DFT results

According to optB88-vdW//r2SCAN+rVV10, the reaction N-H* + Ru(C6H6)(chd) → N-Ru(C6H6)(chd·H)* (Ru(C6H6)(chd) = (benzene)(1,3-cyclohexadiene)ruthenium) at a full inhibitor layer of acetylacetone (enol) (bound by Hacac + NH2* → C5H7O2* + NH3; 3.4 per nm²), less one molecule per cell, on amorphous Si3N4 with surface densities of 4.3 NH2 and 4.3 NH per nm² (1.16 nm² cell) (remark: not checked against measurements; a spectator ligand has slipped on or left its metal; its edge-sharing tetrahedra may be unusually reactive; one patch of a glass that a learned potential made; the slab has a lower form) has a reaction energy to the adsorbed products, relative to the separated reactants of 0.92 eV. According to r2SCAN-D4//PBE0-D3(BJ), the gas-phase reaction YMe3 + H2O → YMe2(OH) + CH4 (remark: not checked against measurements; the reactants first form a complex; the barrier from the reactants' complex may be much higher) has a ΔH‡ (298 K), one step, relative to separated reactants of -103.4 kJ mol⁻¹. According to LAK ΔSCF on r2SCAN geometries, a Si atom (bonded to 4 O at 1.61 to 1.63 Å; 3.5 Å into the amorphous SiO2 from the electrode's outer plane) in a stack of a-HfO2/a-SiO2 capacitor with TiN(001) top and bottom electrodes and an extra 1.7 O atoms per nm² (remark: atoms' shifts narrowly missed their lab check; one small model of the interface; the shift's zero is unsure by a few tenths of an eV; the frozen core made Si's shifts 12% too large in test molecules) has a Si 2p peak shift toward higher binding energy from the average position in a-SiO2 at 3 to 5.5 Å from the metal surface of -0.52 eV. According to HSE06 on r2SCAN geometries, an O atom (bonded to 3 In at 2.07 to 2.13 Å) (the lower in coupling of 2 such) in amorphous form of In2O3 (defect-free, quenched sample 2) (remark: such values missed their lab check; a learned potential made the glass) has a nuclear quadrupole coupling constant C_Q of ¹⁷O of 4.99 MHz. At the DD-r2SCAN level, S(i) in diamond-cubic germanium (Fd-3m, No. 227) (in the lowest form on its migration path) (remark: the same calculation in r2SCAN missed its lab check) shows an Ω_rel at q = 0 of 24.4 Å^3. According to DFT-LDA, yttrium-doped Hf0.5Zr0.5O2 in the polar Pca2_1 phase, Y on 6.25% of cation sites with compensating V_O on 1.56% of O sites ((111) film at -1% biaxial strain, one quasi-random Hf15Zr15Y2O63 cell, uniform polarization reversal with oxygen crossing the cation planes, through Pbcm) (remark: not checked against measurements) has a barrier height for polarization switching of 142.3 meV per formula unit, a ΔE(reversed − initial), same dopant site occupancy of 6.3 meV per formula unit and a Ps along c (ΔP/2) of 65.8 μC cm⁻². According to r2SCAN meta-GGA, t-phase HfO2 (space group P42/nmc) with 6.25 cation% Ce (clamped to the polar phase's (111) plane at 0% biaxial strain, in its own lowest orientation, one quasi-random Hf30Ce2O64 cell) (remark: the same calculation in r2SCAN+rVV10 missed its lab check) has a total energy relative to the ferroelectric orthorhombic (Pca2_1) film of 70.0 meV per formula unit. At the r2SCAN-D4/SMD//B3LYP-D4 level, the aqueous cleavage of the Si-O bond of Si(OH)-O at a corner of the cage Si4O6, whose other corners bear H (a cluster model of SiO2) by OH⁻ (3 further explicit waters, etchant at 1 mol/L, associative path) (remark: this method missed its lab check; the change with temperature is unreliable) shows a log10 of the pseudo-first-order Eyring rate constant per bond in s⁻¹ at 80 °C and 1 mol/L etchant of 3.8. According to transition-state theory on HSE06-D3(BJ)//r2SCAN+rVV10, the reaction C5H7O2* + H* → Hacac at a full inhibitor layer of acetylacetone (enol) (bound by Hacac + OH* → C5H7O2* + H2O; 2.8 per nm²) on Cu2O(100) model of the Cu native oxide, with 5.6 bridging OH sites per nm² (1.43 nm² cell) (remark: r2SCAN+rVV10 missed its lab check on layers' densities and losses; its electronic state is in doubt) has a kB T² d ln k_des/dT for the gaseous product at 250 °C of 1.46 eV and a common logarithm of k_des in s⁻¹ for the volatile product at 250 °C of 4.5. According to harmonic transition-state theory on r2SCAN+rVV10//rev-vdW-DF2, CH2CH* → CH2* + CH* on Mo(321) (remark: the same calculation in rev-vdW-DF2 missed its lab check on barriers; the barrier may be too low, as DFT didn't follow the whole path) has a log10 of the rate constant of the forward reaction in s⁻¹ at 200 °C of 4.9, a log10 of the rate constant of the forward reaction in s⁻¹ at 300 °C of 6.5, a log10 of the rate constant of the forward reaction in s⁻¹ at 400 °C of 7.6 and a 300 °C reverse rate constant per site at unit coverages, log10(k/s⁻¹) of 3.3. According to r2SCAN+rVV10, the reaction Ni* + 2 Cl* + dmpe(g) → Ni vacancy + NiCl2(dmpe)(g) (dmpe = 1,2-bis(dimethylphosphino)ethane) at a top Ni atom (originally bonded to 5 Cl) on NiCl2 (10-14) (1.44 nm² cell) (remark: not checked against measurements; another spin state is close in energy) has an overall reaction energy per atom removed of 0.28 eV. At the CCSD(T)//ωB97X-D3(BJ) level, gaseous SiCl2(CO) (name: carbonyldichlorosilicon) (remark: not checked against measurements) shows an ionization energy without geometry relaxation of 9.65 eV, an adiabatic ionization energy of 8.73 eV, a vertical electron affinity EA_v of 0.38 eV, an electron affinity E(optimized neutral) − E(optimized anion) of 1.30 eV and a vertical electron detachment energy of the anion of 1.87 eV. According to r2SCAN+rVV10, wurtzite-structure Al0.75Sc0.25N containing 8.33 at.% calcium and 8.33 at.% titanium relative to total cations (stress-free, one quasi-random Al28Sc12Ti4Ca4N48 cell, single domain) has an electronic (clamped-ion) part of the piezoelectric coefficient e33 of -0.54 C/m2, a piezoelectric tensor component e33, internal-displacement contribution of 2.92 C/m2 and a C33 at fixed internal atomic coordinates of 351 GPa. According to LC-ωPBE-D3(BJ)/SMD//B3LYP-D4, aqueous Ti-O scission with HF2⁻ as the etching species (TiF3-OTi(OH)3 cluster for TiO2) (3 further explicit waters, etchant at 1 mol/L, a path on which the metal first binds the new group) (remark: this method missed its lab check; the metal has fewer neighbors than in many solids, so may react far more easily than its film; the metal may hold too few waters; ωB97M-V's barriers on metals are below measured ones; forms with a further bridge, which can be much lower, were left out) has an effective activation Gibbs energy at 25 °C (maximum rise above the lowest preceding minimum, reactants included) of 40.0 kJ mol⁻¹ and a log10 of the pseudo-first-order Eyring rate constant per bond in s⁻¹ at 25 °C and 1 mol/L etchant of 5.8. According to LAK on r2SCAN geometries, an O atom (bonded to 2 In, 1 Ga and 1 Zn; 2.66 Å from the defect) at interstitial H (charge -1; as H on metal; nearest metals Ga at 1.7 Å, Ga at 1.8 Å, In at 2.7 Å, Zn at 3.0 Å and Ga at 3.3 Å) in non-crystalline In–Ga–Zn oxide with [In]:[Ga]:[Zn] = 2:1:2 (remark: such values missed their lab check; a learned potential made the glass; usually not the lowest form at this charge) has a nuclear quadrupole coupling constant C_Q of ¹⁷O of -2.40 MHz. According to rev-vdW-DF2//r2SCAN+rVV10, H2O adsorbed on a full inhibitor layer of HCOOH (bound by HCOOH + OH* → CHO2* + H2O; 4.1 per nm²) on amorphous SiO2 with 4.1 OH per 100 Å² of surface (1.45 nm² cell) (remark: r2SCAN+rVV10 missed its lab check on layers' densities and losses; one patch of a glass that a learned potential made; the reference surface relaxed to a lower form; the slab has a lower form) has a ΔE_ads for the molecularly adsorbed state (negative = stable) of -0.51 eV. According to HSE06 hybrid DFT, H interstitial near the amorphous Al2O3/amorphous In3GaZn2O8 interface (5.8 Å into the amorphous Al2O3 from interface 1, bonded to 1 O at charge +1, bonded to 2 Al at charge -1) (remark: one site in one model; its depth differs with its charge; this method missed its lab check) has a defect effective U parameter centered on charge state 0 of -3.34 eV. According to DD-PBE0 on HSE06 geometries, Vac(Ga) in cubic gallium phosphide (charge 0, spin 3/2, about Td symmetry, nucleus: Ga with 4 P at 2.36 Å, 4.58 Å from the atom with the most spin, mean of 12 alike) has a ∫(ρ↑ − ρ↓) dV over the atom's Voronoi cell of -0.001 electrons. According to r2SCAN with semicore states, an In atom (bonded to 6 O at 2.12 to 2.22 Å) in low-density a-InGaZnO4 model with ρ = 5.53 g·cm⁻³ (defect-free, quenched sample 6) (remark: such values missed their lab check, which had only other elements; a learned potential made the glass) has a C_Q (e²qQ/h) of ¹¹⁵In of 146 MHz. According to HISS, V_O defect in the interface region of a-HfO2 on a-Al2O3 (4.2 Å into the amorphous Al2O3 from interface 2, at a site bonded to 3 Al, Fermi level at the VBM of amorphous HfO2, against O2 molecules) (remark: one site in one model; a nearby site is lower; a lower state of another sort isn't counted; a lower structure may be missing; not checked against measurements) has a ΔEf, charge state +2 of -2.03 eV. According to r2SCAN+rVV10, a coherent rutile TiO2/ZrO2 multilayer with periodic (110) stacking (3 and 1 cation planes in turn, stress-free, space group Pm, the ideal rutile cell's axes a ≤ b) (remark: not checked against measurements; the rutile cell can't hold a distortion that may lower it; functionals give different space groups) has a lattice constant a of 4.680 Å, a b of 4.680 Å, a c-axis lattice constant of 3.047 Å, a V per formula unit of 33.35 Å^3 and a maximum lattice angle deviation from 90° of 1.4 °. According to r2SCAN meta-GGA, the Sc vacancy on Al/Sc-terminated C15 Al2Sc(110) (ideal cut, lowest-energy termination) (remark: not checked against measurements; uses lower magnetic states in which it wasn't relaxed; this ideal face wouldn't be stable in equilibrium) has an effective formation energy (stoichiometric bulk reference, 300 °C) of 0.44 eV. According to harmonic transition-state theory on optB88-vdW//rev-vdW-DF2, the dissociation step *CHCHCHCHCH → *CHCHCH + *C2H2 on the (110) facet of RhAl terminated by both Al and Rh (remark: the same calculation in rev-vdW-DF2 missed its lab check on barriers) has a log10 of the rate constant of the forward reaction in s⁻¹ at 200 °C of 3.1, a log10 of the rate constant of the forward reaction in s⁻¹ at 300 °C of 4.9, a log10 of the rate constant of the forward reaction in s⁻¹ at 400 °C of 6.2 and a 300 °C reverse rate constant per site at unit coverages, log10(k/s⁻¹) of 5.0. At the PBEsol on r2SCAN+rVV10 geometries level, an O vacancy at the 180° domain wall on (100) in polar orthorhombic (Pca2₁) Hf0.5Zr0.5O2 (with the tetragonal pattern reversed and the polar layers in register, cations ordered in planes that alternate along c, charge +2, defect at (0.25, 0.25, 0.25) of the non-polar parent's cell, 4-fold O site, one defect per 51 Å² of wall) (remark: not checked against measurements; the wall slides freely from some places; uncorrected for its images' field, which can attract the wall) shows a binding energy between defect and domain wall, Eb > 0 for attraction of 0.303 eV. According to r2SCAN + SOC, α′-Ag3In (Pm-3m) (r2SCAN structure) has a resistivity–mean free path product, constant-λ approximation of 9.18 ×10⁻¹⁶ Ω m². At the transition-state theory on optB88-vdW//r2SCAN+rVV10 level, the reaction HfCp(NMe2)3 → C11H22HfN3* + H* (by C-H scission; HfCp(NMe2)3 = (cyclopentadienyl)tris(dimethylamido)hafnium) at a full inhibitor layer of isopropanol (bound by iPrOH → C3H7O* + ½ H2; 4.0 per nm²), less one molecule per cell, on bare W(110) slab (1.48 nm² cell, gas at 10 Pa) (remark: not checked against measurements; a structure isn't fully relaxed; an unconfirmed saddle; assumes that the H is carried off; with estimated vibrations) shows a log10(r_net / s⁻¹) per site at 150 °C, competing reactions neglected of -8.7, a log10(r_net / s⁻¹) per site at 250 °C, competing reactions neglected of -8.4 and a log10(r_net / s⁻¹) per site at 350 °C, competing reactions neglected of -8.1. According to PBEsol on rescaled r2SCAN geometries (VASP), Ge_Sb at the (111) intrinsic stacking fault in AlSb (aluminum antimonide) (F-43m, No. 216) (charge -1, relative to its site in the bulk on the polar fault's lower-energy side) (remark: not checked against measurements; uncertain by about 0.005 eV from the potential step across the fault) has a relative energy of the site in a hexagonally stacked layer 0.5 Å from the fault centre towards the anion-terminated face of 0.031 eV, a site energy ΔE in a hexagonal (h) stacking environment, 3.1 Å from the centre of the planar defect towards the cation-terminated face of 0.021 eV and a relative energy of the site in a cubic-stacked layer 4.0 Å from the fault centre towards the anion-terminated face of 0.010 eV. At the r2SCAN+rVV10 level, GaMe3 adsorbed on fluorinated monoclinic HfO2(-111), with 18.3 F per nm² (coverage 0.76 per nm², intact) (remark: the surface is metastable, as it has a lower form) shows a length of the shortest adsorbate-to-surface Ga-F bond of 2.41 Å and a largest change in Ga–C bond distance upon adsorption of 0.013 Å. According to DFT (PBEsol), antipolar orthorhombic (Pbca) ZrO2 with Al on 12.5% of the cation sites and Nb on 12.5% of the cation sites (stress-free, one quasi-random Zr24Al4Nb4O64 cell) (remark: not checked against measurements) has a total energy relative to the ferroelectric orthorhombic phase (Pca21) of 24.7 meV per formula unit. According to HSE06 hybrid DFT, an O vacancy near the interface of SiO2 on the polar faces of 4H-SiC (3.8 Å into the amorphous SiO2 from interface 2, the C face, (000-1), of 4H-SiC against SiO2, at a site bonded to 2 Si) (remark: one site in one model; a metastable level; this method missed its lab check; includes rebonding) has a mass-weighted atomic displacement on charge capture or emission, ΔQ (+1/0) of 13.6 amu^½ Å. At the PBEsol on rescaled r2SCAN geometries level, interstitial N paired with Ru substituting for Cu in Cu (copper) (Fm-3m, No. 225) (108-site supercell) (remark: not checked against measurements; only an order of magnitude, with no vibrational entropy) shows a log10 of the equilibrium association constant K = [XY]/([X][Y]) in dilute solution at 100 °C (pair and free-solute concentrations per host atom) of 9.4 and a log10 of the equilibrium association constant K = [XY]/([X][Y]) in dilute solution at 400 °C (pair and free-solute concentrations per host atom) of 5.6. According to rev-vdW-DF2, H loss from cyclo[CH2CH2CH2CHCH]* to the surface, giving cyclo[CH2CH2CHCHCH]* + H*, on Ir(111) has a C-H bond length in the transition state (breaking bond) of 1.49 Å, a modulus of the imaginary harmonic frequency of the transition structure on a rigid slab of 704 cm⁻¹, a net QTAIM charge on the adsorbate in the transition state of -0.04 e and a ZPE difference between transition state and initial state of -0.12 eV.